DFT results

Crystal	Symmetry	Case	Theory	Remark	Result	experiment
Cd4Zn4Se7Te	Pmm2	under +4.5% shear between [001] and [100]	r2SCAN	-	orientationally averaged effective hole mass (harmonic average) 0.284 m0; E_strain 4.653 meV atom⁻¹; shearing stress 1.248 GPa	-
CoTeI	P21/m	-	SCAN	-	orientationally averaged effective hole mass (harmonic average) 1.157 m0	-
indium palladium mercury chloride In2PdHg2Cl8	C2/m	-	rVV10	doubtful	orientationally averaged effective hole mass (harmonic average) 1.194 m0	-
wurtzite CdTe	P6_3mc	under +1.2% shear between [11-20] and [1-100]	mTASK	-	orientationally averaged effective hole mass (harmonic average) 0.289 m0	unstrained CdTe (F-43m): hole mass 0.63 m_e
C2H6Zn	P2_1/c	at p = 1 GPa	HSE06+D3(BJ)	doubtful	orientationally averaged effective hole mass (harmonic average) 1.816 m0	-
SnPbGe4Si10	Amm2	+1.5% biaxial strain in the (010) plane	r2SCAN	-	orientationally averaged effective hole mass (harmonic average) 0.151 m0; E_strain 5.537 meV atom⁻¹; avg. in-plane stress (+ = tension) 2.642 GPa	-
Cd3MgS2Te2	Pmm2	+1.6% (100) biaxial strain	BLYP+D3	doubtful	orientationally averaged effective hole mass (harmonic average) 0.291 m0	-
potassium barium iridium oxide K2BaIrO4	I-4m2	-	PBEsol	doubtful	orientationally averaged effective hole mass (harmonic average) 3.399 m0	-
SrGe3Te4	Pm	-	PBEsol	doubtful	orientationally averaged effective hole mass (harmonic average) 0.096 m0	-
Pb2Zn2SSe3	Cm	-	SCAN+rVV10	-	orientationally averaged effective hole mass (harmonic average) 0.302 m0	-
H4MnBi3NS6	R3	-	r2SCAN	doubtful	orientationally averaged effective hole mass (harmonic average) 1.932 m0	-
LaScAg2Cd2As4	P3m1	-	r2SCAN	-	orientationally averaged effective hole mass (harmonic average) 0.160 m0	-
AgHSe	Cc	-	WC	-	orientationally averaged effective hole mass (harmonic average) 0.247 m0; median optical transition energy 3.688 eV	-
hafnium sulfide HfS3	P2_1/m	uniaxial strain ∥ [100]: -3%	LDA	-	orientationally averaged effective hole mass (harmonic average) 0.704 m0; E_strain 7.630 meV atom⁻¹; σ (uniaxial, tension positive) -4.469 GPa	-
Mg5OSe4	Immm	-	MS2	-	orientationally averaged effective hole mass (harmonic average) 0.507 m0	-
CsIH6	R-3m	-	PBEsol	-	orientationally averaged effective hole mass (harmonic average) 0.531 m0; median optical transition energy 3.535 eV	-